Calculated properties

With evGW@r²SCAN, we obtain for Be2Cd2SSe3 in P3m1 a calculated smallest direct gap of 2.544 eV.
With DFT-r2SCAN, we obtain for Rb2ThCl4IBr in Cm (on the lattice of Cs2ThCl4IBr) a wavenumber of the lowest-lying optical phonon at the Brillouin zone centre (negative if imaginary) of 16.90 cm-1.
With DFT-PBEsol, we obtain for AlPdNb in P6_3/mmc a DOS within ~0.2 eV of EF of 0.717 states/eV per atom, a polycrystalline shear modulus in the Voigt-Reuss-Hill approximation of 54.89 GPa, a modulus of elasticity (Hill average) of 149.2 GPa, a single-crystal elastic constant C11 of 283.1 GPa, a single-crystal elastic constant C12 of 138.2 GPa and a single-crystal elastic constant C13 of 119.9 GPa.
With DFT-HSE06, we obtain for KRuSe2 in R3m (remark: doubtful: the run may have ended in a false, metastable or unconverged electronic or spin state; without LO-TO splitting) an ω_max(Γ) of 256 cm-1.